one Pt atom on free-standing graphene with a Stone-Wales defect, where it lands by r2SCAN+rVV10 → electrons lost by Pt according to Bader charge analysis 0.04 e, Hirshfeld moment on Pt 0.00 Bohr magnetons, net spin moment 0 Bohr magnetons, minimum Pt–C separation 2.02 Å
aminated monoclinic HfO2(001), with 3.8 bridging NH2 and 3.8 bridging OH per nm², Si atom (in C3H9Si; bonded to 3 C, and to N of the surface) of the adsorbed product of the step N-H* + SiMe3(NMe2) → N-SiMe3* + HNMe2, coverage 0.95 per nm² by HSE06 ΔSCF on r2SCAN+rVV10 geometries (remark: its lab check passed, but had no case like this; the surface is metastable, as it has a lower form; the product may have lower forms) → EB(Si 2p3/2) (adsorbate-free surface E_vac = 0, calibrated to one experimental line) 104.75 eV
Si (#227), substitutional Tl solute on the Si site at a coherent (111) twin boundary, q = -1, with respect to the same defect in the bulk by PBEsol on rescaled r2SCAN geometries (VASP) (remark: not checked against measurements) → site energy ΔE in a hexagonal (ABA) stacking environment, 1.2 Å from the central plane of the planar defect -0.083 eV, site energy at 2.0 Å from the fault center (cubic stacking) -0.025 eV
Ti at the (11-22)[1-100] symmetric tilt grain boundary in hcp Ru, one solute atom per 0.95 nm² by RPBE (remark: only its sign in r2SCAN was checked against measurements) → Rice-Wang ΔW_sep per solute, most favorable free-surface site on either side of the fracture (< 0 embrittling) -0.17 eV
InGaZnO4 (#10), defect pair of hydrogen at an interstitial site and the oxygen self-interstitial, ordered cation arrangement, net magnetization 0 μB (q = +1), 1 μB (q = 0), local-minimum rather than ground-state structure for q = +1 by DFT (r2SCAN) (remark: one charge is never the lowest (negative U); this method missed its lab check) → ε(+/0) − Ev 1.06 eV, Ec − ε(+/0) 0.73 eV
O interstitial in amorphous In-Zn-O (In:Zn = 1:5), at a site where it rests at charge 0 as a peroxide ion, with O bonded to In at 2.13 Å, In at 2.44 Å, and O bonded to Zn at 1.97 Å, Zn at 2.07 Å, In at 2.22 Å, Fermi level at the conduction band minimum, against ½O2 by DD-PBE0 (remark: a learned potential made the glass; not checked against measurements, and a related check on crystals missed; one site in one model) → charged-state formation energy (q = 0) 0.84 eV, charged-state formation energy (q = -2) -1.75 eV
MoCo2B4 (#71), relaxed using the r2SCAN functional, a the shortest axis and c the longest by hybrid DFT (HSE06) → ballistic conductance per unit area across the (111) plane 0.581 ×10¹⁵ S/m²
Cr-for-Zr substitution in a freestanding 1T-phase ZrS2 monolayer by dielectric-dependent range-separated hybrid r2SCAN (remark: depends on the cell's size; one charge is never the lowest in HSE06 (negative U); such values missed their lab check) → ε(+/0) − Ev 0.89 eV, Ec − ε(+/0) 1.97 eV, ε(+1/0) vs. vacuum -6.62 eV
gas-phase DI channel e⁻ + CoCl2(NH3) → 2e⁻ + CoCl(NH3)⁺ + Cl by PBE0-D3(BJ)//ωB97X-D3(BJ) (remark: not checked against measurements) → thermodynamic threshold energy at 0 K 10.99 eV
the reaction Mo(N(CH3)2)* → Mo(CH3NCH2)* + H* on Si-terminated hexagonal MoSi2(10-11) by harmonic transition-state theory on rev-vdW-DF2 (remark: this method missed its lab check on barriers; the surface itself rearranges; the barrier may be too low, as DFT didn't follow the whole path) → log10 of the forward rate coefficient in s⁻¹ at 200 °C 6.3, log10 of the forward rate coefficient in s⁻¹ at 300 °C 7.4, log10 of the forward rate coefficient in s⁻¹ at 400 °C 8.1, log10 kb (s⁻¹ per site, unit coverages) at 300 °C 8.9
Nb4N3 (#139), ruthenium substitutional on nitrogen, energetically preferred site among the inequivalent ones by DFT (r2SCAN) (remark: not checked against measurements) → solution energy of Ru relative to bulk Ru and N2 7.37 eV
(101) surface of α-cristobalite SiO2 with Si-CH3 groups at a coverage of 4.9 nm⁻², F atom (in F5W; bonded to W; one of 5 alike) of reacted WF6 (split into CH3F5W (with CH3 from the slab, with no bond to the surface) and F (on Si)), at a coverage of 0.61/nm² by HSE06 ΔSCF on r2SCAN+rVV10 geometries (remark: its lab check passed, but had no case like this; other products may be lower) → EB(F 1s) (adsorbate-free surface E_vac = 0, calibrated to one experimental line) 691.30 eV
SiH2(NH2)(NHSiH3) + H2O → SiH2(OH)(NH2) + SiH3(NH2) (in water), 1 M undissociated species in pure water, implicit solvent only by PBE0-D3(BJ)/SMD//B3LYP-D4 (remark: checked against only a few measurements) → ΔG at 25 °C -36.3 kJ mol⁻¹
the gas-phase reaction AlH2(NH2) → AlH(NH2) + H by a collision-limit estimate on ωB97M(2)//PBE0-D3(BJ) (remark: not checked against measurements) → log10 k∞ (s⁻¹), upper bound, 200 °C -22.9, log10 k∞ (s⁻¹), upper bound, 300 °C -16.0, log10 k∞ (s⁻¹), upper bound, 400 °C -11.1
ZnEt2 adsorbed on bare In0.5Ga0.5As(110), coverage 0.51 per nm², intact by rev-vdW-DF2//r2SCAN+rVV10 (remark: the same calculation in r2SCAN+rVV10 missed its lab check; the alloy is an ordered stand-in) → adsorption energy, negative when adsorption is favourable -0.74 eV
TiO2/SnO2 superlattice (rutile phase, (110) stacking), period: 2 + 1 cation planes, stress: zero, space group: P2/m by HSE06 on r2SCAN+rVV10 geometries (remark: not checked against measurements; the rutile cell can't hold a distortion that may lower it) → calculated VBM–CBM gap 3.7 eV